According to DFT (PBEsol), PbGaAlTe4 [P4/nbm] has a cell volume per atom of 30.9 Å³/atom.

According to LDA (VWN), rutile TiO₂ (+1.8% shear deformation between [110] and [001]) has a theoretical direct band gap of 1.789 eV. In the lab, unstrained TiO2 (rutile, P42/mnm) shows a smallest direct gap of 3.2 eV.

At the DFT (PBEsol) level, CdKCsS₂ [P3m1] shows a theoretical direct band gap of 0.877 eV.

According to MACE-MPA-0 (machine-learned potential), Ta₄Sr₂Ca₃Ba₃O₁₈ [P6̄] has a formation enthalpy of -3.14 eV atom⁻¹.

According to r2SCAN meta-GGA, ZrS₂ [C2/m] has a lattice parameter a of 18.90 Å, a lattice constant b of 3.714 Å, a lattice parameter c of 5.951 Å, a calculated density of 3.705 g/cm3, a mean nearest-neighbor separation of 2.541 Å and a conventional-cell β of 90.73 °. As measured, ZrS2 (hexagonal, P-3m1) has a density of 3.87 g/cm³.

According to DFT-LDA, AlGaPSb [R3m] has a cell volume per atom of 23.7 Å³/atom.

According to DFT (PBEsol), Sn₂SrBaSe₆ [Amm2] has a formation enthalpy of -1.01 eV atom⁻¹.

At the DFT (PBEsol) level, TlLiK₂I₄ [P2/m] (remark: without LO-TO splitting) shows a highest phonon wavenumber at q = 0 (without LO–TO splitting) of 160 cm-1.